Calculated properties

| crystal | space group | case | method | result |
|---|---|---|---|---|
| PdSnTe4 | P2/m, No. 10 | neutral interstitial Sn, 24-atom supercell | r2SCAN | density of states within about 0.4 eV of the Fermi energy 0.452 states/eV per atom |
| chalcopyrite CuGaTe2 | - | As substituting for Ga, on 1 of 8 sublattice sites | r2SCAN+D3(BJ) | substitutional energy 1.99 eV |